Simulation summary

crystal; symmetry; system; theory; remark; result
methylated amorphous SiO2 (a model of SiOCH), with 2.8 Si-CH3 and 1.4 OH per nm²; -; "reaction tBuCOOH → O2CtBu* + H* (by O-H scission, opening one of the surface's Si-O bonds; tBuCOOH = pivalic acid), 1.45 nm² cell"; optB88-vdW//r²SCAN+rVV10; "not checked against measurements; one patch of a glass that a learned potential made; the slab may have a lower form"; energy change of reaction from isolated reactants to adsorbed products -0.86 eV
monoclinic InGaZnO₄; P2/m; Ga-on-Zn antisite adjacent to N on the O site, cation-ordered supercell, global-minimum configuration found per charge state; r2SCAN meta-GGA; "the supercell may bias an open shell's anisotropy; not checked against measurements"; "lowest eigenvalue of the elastic dipole tensor in charge state +1, with the Fermi level at the VBM (positive for lattice expansion) -0.5 eV; intermediate principal value of the force dipole tensor (elastic dipole, positive for dilation of the crystal) in the +1 charge state, EF at the valence band top 0.2 eV; largest elastic dipole eigenvalue at charge +1, Fermi energy at the valence-band maximum (positive if the lattice expands) 6.4 eV"
gas-phase dissociative ionization e⁻ + GeMe3(OCH2CF3) → GeMe3 + OCH2CF3⁺ (rearranged) + 2 e⁻; -; -; ωB97M-V//ωB97X-D3(BJ); not checked against measurements; thermochemical reaction threshold ΔE(0 K) 11.96 eV
β-Si3N4; P63/m; Mg on Si's site next to interstitial H, charge 0, Cs symmetry, local vibrational mode: the 2nd highest of 3 found about its light atoms, a bend or wag of H across its bond to N; RPBE at r²SCAN's lattice; may lie within the host's longitudinal optical band; harmonic frequency 1125 cm⁻¹
non-crystalline HfO₂ with 6.7 surface OH groups per square nanometer; -; "reaction [C2F3O2]* + HfCp(NMe2)3 → NMe2* + [C2F3O2]Hf(C5H5)(NMe2)2* (HfCp(NMe2)3 = (cyclopentadienyl)tris(dimethylamido)hafnium) at a full inhibitor layer of CF3COOH (bound by CF3COOH + OH* → C2O2F3* + H2O; 4.2 per nm²), 1.19 nm² supercell, gas pressure 10 Pa"; transition-state theory on HSE06-D3(BJ)//r²SCAN+rVV10; "not checked against measurements; an unconfirmed saddle; one patch of a glass that a learned potential made; with estimated vibrations"; "Arrhenius activation energy referenced to the adsorbed state at 250 °C 1.50 eV; log10 of the forward rate constant from the adsorbed state (s⁻¹) at 250 °C -3.9; log kb (base 10, backward reaction, s⁻¹) at 250 °C 3.8; log10(r_fwd / s⁻¹) per site at 250 °C, reverse reaction neglected -14.2"
substrate-free 1L 2H-WSe₂ with one Ta adatom; -; -; rev-vdW-DF2; "the same atoms are lower as another defect; not checked against measurements"; formation energy of the neutral defect relative to bulk bcc Ta 5.40 eV
c-In₂O₃; -; Ge on the In site adjacent to N on the O site, charge +3, spin 1/2, on the In site with 6 O at a mean 2.19 Å, about C1 symmetry, nucleus: In with 5 O at 2.09 to 2.17 Å, 3.03 Å from the atom with the most spin; PBEsol on HSE06 geometries; -; "NQCC of ¹¹⁵In 311 MHz; atomic spin population (Voronoi partitioning) 0.006 electrons"
amorphous In-Zn-O (In:Zn = 5:1) containing one interstitial O₂ molecule; -; at a site beside a void where it rests at charge 0 as a triplet O2 molecule, with O bonded to In at 2.37 Å, In at 2.44 Å, and O bonded to no metal; DD-PBE0; "a learned potential made the glass; not checked against measurements, and a related check on crystals missed; one site in one model; includes a lasting rearrangement of the glass"; "acceptor level (0/-) below Ec 0.63 eV; double acceptor level (-/2-) below Ec 0.01 eV"
the reaction ScI3* → ScI2* + I* on Sc/Si-terminated ScSi(010) (axes c < a < b); -; -; optB88-vdW//rev-vdW-DF2; the same calculation in rev-vdW-DF2 missed its lab check; "transition-state energy relative to the adsorbed reactant 0.72 eV; ETS relative to the gas-phase reactant -3.61 eV"
the reaction CH2C(CH2)NC* → CH2CCH2* + CN* on Ni/Si-terminated NiSi(111); -; -; optB88-vdW//rev-vdW-DF2; not checked against measurements; reaction energy at infinite separation of the adsorbed species -0.33 eV
a free-standing (111) film of 5 cation layers cut from cubic P-43m ZrO2; -; bare, held to its symmetry; r²SCAN on r²SCAN+rVV10 geometries; "not checked against measurements; keeps its phase only while its symmetry is held"; "surface energy (mean of both faces) 1.16 J m-2; energy difference E − Em (m: bulk monoclinic P21/c phase) 439.9 meV per cation; absolute difference in E_vac between the top and bottom surfaces 0.07 eV"
tungsten/tantalum/tungsten junction (all body-centered cubic, (110) interfaces, 7 atomic layers of tantalum); -; layers bottom-up, max. strain 2.7%, close-packed directions parallel; r2SCAN meta-GGA; an idealized interface; "net charge per unit area of the bottom W from Bader analysis -3.1 e/nm²; tantalum net Bader charge per unit area 6.3 e/nm²; electrons lost per unit area by the upper W (Bader analysis, negative if gained) -3.1 e/nm²"
CH₃CCHC(CH₃)O adsorbate on the Al/Ir-terminated IrAl(110) facet; -; -; rev-vdW-DF2; -; "minimum bond length from adsorbed-species carbon to surface iridium 1.94 Å; minimum bond length from adsorbed-species oxygen to surface aluminum 1.82 Å; longest C-C bond length in the adsorbate 1.51 Å; C–O bond distance in the adsorbate 1.35 Å"
bilayer of WSSe (Se-W-S from the bottom) on WSSe (S-W-Se from the bottom) midway between AbA BcB and AbA CaC stacking; -; registry given bottom first, anions in caps; DFT-LDA; not checked against measurements; "total energy minus that of the AbA BcB stacking sequence 16.08 meV per unit cell; vertical separation between the closest atomic planes of neighboring layers 3.274 Å"
N on O's site in amorphous In-Ga-Zn oxide (In:Ga:Zn = 1:2:1); -; at an O site originally bonded to Ga at 1.95 Å, Ga at 1.98 Å, Zn at 2.03 Å, In at 2.16 Å, Fermi level at the conduction band minimum, against ½N2 and ½O2; HISS; "a learned potential made the glass; not checked against measurements, and a related check on crystals missed; a single hole may be bound too weakly; one site in one model"; formation energy in charge state 0 5.03 eV
H-terminated Si(100)-(2×1) (one H per dimer atom); -; band of the Si-H stretch of SiH bonded to three Si (2 modes per cell) at the reacting site before the step Si-H* + HfI4 → Si-HfI3* + HI, in-plane cell area of 1.2 nm²; rev-vdW-DF2; not checked against measurements; out-of-plane IR intensity per cell 34 km/mol
H transfer to the surface (H₂O* → OH* + H*) on the Si-terminated (112) slab of tetragonal MoSi₂ with a preadsorbed O layer of 14.5 atoms nm⁻²; -; in-plane cell area 1.24 nm²; harmonic transition-state theory on RPBE//rev-vdW-DF2; "the surface itself rearranges; the layer rearranges into a lower form than its reference; the layer has a lower arrangement that the search missed; the barrier may be too high, as the path starts above the reactants' lowest state; the layer rearranges into a higher form than its reference, and a lower one may exist; may include a further rebuilding of the surface"; 300 °C reverse rate constant per site at unit coverages, log10(k/s⁻¹) -2.0
bare Mo(110) surface; -; O atom (bonded to H and C, and to Mo of the surface) of intact adsorbed CF3COOH, coverage = 0.89/nm2; r²SCAN ΔSCF on r²SCAN+rVV10 geometries; its lab check passed, but had no case like this; binding energy Eb of the oxygen 1s level with respect to the Fermi energy after calibration to one experimental line 533.35 eV
barium-doped ZrO₂ in the polar Pca2_1 phase, Ba on 6.25% of cation sites with compensating V_O on 3.12% of O sites; -; (001) thin film under -2% biaxial strain, one quasirandom Zr₃₀Ba₂O₆₂ supercell; r2SCAN meta-GGA; not checked against measurements; "lattice constant a 5.224 Å; b-axis lattice constant 4.971 Å; c-axis lattice constant 5.226 Å"
Mn at the Σ13 (431)[1̄11] symmetric tilt grain boundary in fcc Cu; -; areal solute density 1/0.98 nm⁻²; DFT (PBEsol); the same calculation in r2SCAN missed its lab check; segregation energy at the most stable site, relative to a substitutional site in bulk Cu (negative = favorable segregation) -0.28 eV
4H-SiC; P63mc; S on C's site, 4H polytype, hexagonal (h) C site, charge +2, no free-carrier scattering, 1e20 defects/cm³, 300 K, relaxation-time approximation; r²SCAN + T-matrix and Boltzmann transport; "this method missed its lab check on dopants that give free carriers; the defect's scattering is probably a little low"; "frequency at which the cumulative κL reaches 50% of its total 3.8 THz; phonon mean free path Λ corresponding to a normalized cumulative thermal conductivity of 50% 1000 nm"
free pair of neutral indium and osmium atoms; -; most stable electronic state found, E = 0 for the dissociated atoms; scalar-relativistic r²SCAN; not checked against measurements; "interatomic potential energy U(r) at r = 0.4 Å 8211.4 eV; interatomic potential energy U(r) at r = 0.45 Å 5682.4 eV; interatomic potential energy U(r) at r = 0.5 Å 4055.8 eV; interatomic potential energy U(r) at r = 0.6 Å 2218.2 eV; interatomic potential energy U(r) at r = 0.7 Å 1270.5 eV; interatomic potential energy U(r) at r = 0.8 Å 744.3 eV"
wurtzite GaN with Lu on 8.33% of the cation sites; -; (0001) film at +2% biaxial strain, one quasi-random Ga44Lu4N48 cell, single domain; DFT-LDA; not checked against measurements; "piezoelectric coefficient e33 1.42 C/m²; piezoelectric coefficient e31 -0.35 C/m²; piezoelectric coefficient e15 -0.20 C/m²; piezoelectric modulus e31,f of a laterally clamped film -0.83 C/m²"
H⁻ formation from gaseous AlH(NCO) by electron-induced ion-pair dissociation, leaving Al(NCO)⁺; -; -; ωB97M-V//ωB97X-D3(BJ); not checked against measurements; thermochemical reaction threshold ΔE(0 K) 9.84 eV